Within r2SCAN, the (10-11) surface of Be4Si3BC3N (R3m) (remark: may be polar) is found to have a surface energy of 2.36 J/m².
Within r2SCAN+rVV10, a Mg2SnSiP4(100) slab (Pc) is found to have a surface energy of 0.87 J/m².
Within r2SCAN, a TiWFe2Os2Al2(101) slab (I-42d) (ISPIN = 1) is found to have a surface energy of 3.37 J/m².
a ScMg3(111) slab (I-43m) was studied in r2SCAN, where its surface energy equals 0.85 J/m².
Within r2SCAN+rVV10, an Y6Mg3O2N2Se6F2(112) slab (P-1) is found to have a surface energy of 0.75 J/m².
Within r2SCAN, the (21-30) surface of Ti5Si3C (P63/mcm) is found to have a surface energy of 2.30 J/m².
a SrHgCd2GeS6(100) slab (Cc) was studied in r2SCAN, where its surface energy equals 0.34 J/m².
Within r2SCAN+rVV10, a RhPtAs(100) slab (Fm-3m) is found to have a surface energy of 1.33 J/m².
Within r2SCAN, the (0001) facet of scandium chromite (ScCrO3) (R3c) (remark: may be polar) is found to have a surface energy of 1.82 J/m².
a La3InN2(11-20) slab (P6_3/mmc) was studied in r2SCAN, where its surface energy equals 0.71 J/m².
Within r2SCAN, the (100) surface of Zn5Ga16Sn3SbAs23 (P1) is found to have a surface energy of 0.69 J/m².
Within r2SCAN, a CaAg3HfTa3O12(10-11) slab (R3c) is found to have a surface energy of 1.11 J/m².
an AuAl(100) slab (P2_12_12_1) was studied in r2SCAN, where its surface energy equals 0.61 J/m².
The (102) surface of AuAlTe2 (I-42d) was studied in r2SCAN+rVV10, where its surface energy equals 0.36 J/m².
a Zn2PtO4(100) slab (Imma) was studied in r2SCAN, where its surface energy equals 1.46 J/m².
Within r2SCAN, a LaSn(010) slab (Cmcm) is found to have a surface energy of 0.66 J/m².